DFT results

We ran LAK on r²SCAN geometries on a Ga atom (with a share of the trapped electrons; neighbours O at 1.84, 1.90 and 1.96 Å; nearest metal Ga at 2.39 Å; 1.56 Å from the defect) at an O vacancy (charge 0; the missing O was bonded to 3 Ga; nearest metals Ga at 1.5 Å, Ga at 1.6 Å, Ga at 2.8 Å, Ga at 3.1 Å and Ga at 3.7 Å) in amorphous Ga-Zn oxide (Ga:Zn = 5:1) (remark: such values missed their lab check; a learned potential made the glass) and found that its ⁷¹Ga NMR quadrupolar coupling parameter C_Q is -27.7 MHz and its EFG tensor asymmetry is 0.64. When a Zn atom (with a share of the trapped electrons; neighbours O at 1.94 and 2.10 Å; H at 1.89 Å; nearest metal Zn at 2.47 Å; 1.53 Å from the defect) at an O vacancy holding one H (charge -1; as H on metal; the missing O was bonded to 1 In and 3 Zn; nearest metals Zn at 1.5 Å, Zn at 1.9 Å, In at 2.2 Å, Zn at 2.7 Å and Zn at 2.9 Å) in amorphous In-Zn-O with In:Zn = 1:3 is calculated with LAK on r²SCAN geometries (remark: such values missed their lab check; a learned potential made the glass; it may ionize in a larger cell; metals trap two of the electrons, and in HSE06 such forms are almost never as stable as charge +1), the ⁶⁷Zn C_Q is -25.5 MHz and the EFG tensor asymmetry is 0.60. When Te-substituted GaSb (F-43m, Sb-site dopant fraction 6.25%, dopant concentration 1.1×10²¹ cm⁻³) (periodic impurity array (q = 0), undoped r2SCAN+rVV10 latt. params., w/o SOC) is calculated with TASK on r²SCAN geometries (remark: not checked against measurements), the band velocity at EF normalised to the undoped value after correction for band folding by the dopant array is 0.98, the Bloch character of the unfolded band at the Fermi energy is 91 %, the Te-projected weight of the band at EF is 5.9 % and the pre-doping band weight on the replaced atom at EF is 3.3 %. We ran r²SCAN ΔSCF on r²SCAN+rVV10 geometries on a C atom (in C12H14Y; bonded to 3 C and Y; one of 2 alike) of the adsorbed product of the step O-H* + Y(MeCp)3 → O-Y(MeCp)2* + MeCpH on α-cristobalite SiO2 (101) with silanol number αOH = 4.9 nm⁻² (single silanols) (surface concentration Γ = 0.61 nm⁻²) (remark: its lab check passed, but had no case like this; the product may have lower forms) and found that its C 1s core ionization energy (relative to the vacuum level of the surface with no adsorbate, calibrated using one experimental peak) is 289.46 eV. We ran r2SCAN meta-GGA on an O atom (bonded to 1 In and 2 Ga; 3.19 Å from the defect) at an O vacancy (charge 0; the missing O was bonded to 3 In and 1 Ga; nearest metals In at 1.7 Å, In at 2.0 Å, In at 2.4 Å, Ga at 2.4 Å and Ga at 3.4 Å) in amorphous In-Ga-O with In:Ga = 1:1 (remark: not checked against measurements; a learned potential made the glass; with the core hole its sign may differ) and found that its ΔEB(O 1s, initial state) with respect to the pristine-film O average is 0.36 eV and its O 1s binding energy shift in the initial-state approximation, relative to the same atom without the defect is 0.13 eV. We ran RPBE//rev-vdW-DF2 on the loss of one H atom from adsorbed CH3O to the Rh(100) surface, leaving HCHO* and H* and found that its activation energy from the adsorbed reactant is 0.67 eV. We ran r²SCAN on HSE06 geometries on Al on Ge's site next to S on Ge's site in diamond-cubic Ge [Fd-3m] (at the measured lattice, charge 0, spin 1/2, about C3v symmetry, nucleus: Ge with 3 Ge at 2.45 to 2.46 Å and 1 S at 2.51 Å, with the most spin, mean of 3 alike) (remark: the cell is far too small for this state; sensitive to the k-mesh; the isotropic part lacks core polarization) and found that its ⁷³Ge Fermi contact hyperfine interaction is -50.0 MHz and its ⁷³Ge anisotropic hf coupling A_aniso (A∥ = A_iso + 2A_aniso) is -5.79 MHz. When the Pd_Si defect in beta-silicon nitride [P63/m] (charge -1, spin 3/2, about Cs symmetry, nucleus: N with 2 Si at 1.68 Å and 1 Pd at 1.95 Å, 1.95 Å from the atom with the most spin) is calculated with HSE06 hybrid DFT (remark: the ground state is unsure), the site-projected net spin of p character (PAW sphere) is 0.239 electrons. We ran rev-vdW-DF2 on atomic H on the Si-terminated hexagonal MoSi2(10-11) surface (1.4 H/nm², most stable site) and found that its wavenumber ν̃ of the lowest of three localised hydrogen vibrations in a static lattice is 544 cm⁻¹, its vibrational wavenumber of H in the frozen host (intermediate mode of three) is 921 cm⁻¹ and its frozen-host frequency of the hardest of the three vibrational modes of the hydrogen atom is 1411 cm⁻¹. We ran ωB97M-V/SMD//B3LYP-D4 with no outer waters on the aqueous equilibrium [Al(H2O)6]³⁺ + C8H4O4²⁻ ⇌ [Al(C8H4O4)(H2O)4]⁺ + 2 H2O (ligand, in any protonation state: phthalate) (remark: this method missed its lab check; the method's mean absolute error on like measurements is 9.3 log units) and found that its log₁₀ K_bind (25 °C) is 21.4 and its standard Gibbs free energy of reaction at 25 °C is -121.9 kJ/mol. We ran r2SCAN meta-GGA on a Zn atom (bonded to 4 O; 3.86 Å from the defect) at an O vacancy with one H 2.2 Å away (charge -1; as H on metal; the missing O was bonded to 3 In and 1 Ga; the metals nearest to the vacant site are Ga at 1.6 Å, In at 2.2 Å, In at 2.5 Å, In at 2.5 Å and Ga at 3.4 Å) in a-In–Ga–Zn–O with cation ratio In:Ga:Zn = 2:1:2 (remark: such values missed their lab check; a learned potential made the glass; it may ionize in a larger cell; metals trap two of the electrons, and in HSE06 such forms are almost never as stable as charge +1) and found that its ⁶⁷Zn C_Q is 21.6 MHz and its EFG tensor asymmetry is 0.87. We ran HSE06 on r²SCAN+rVV10 geometries on zinc blende ZnO doped with Ga on 8.33% of cation sites, charge-compensated by cation vacancies on 4.17% of cation sites (σ = 0, single SQS configuration, Zn42Ga4O48) (remark: this method missed its lab check) and found that its calculated VBM–CBM gap (counting any defect levels) is 2.2 eV.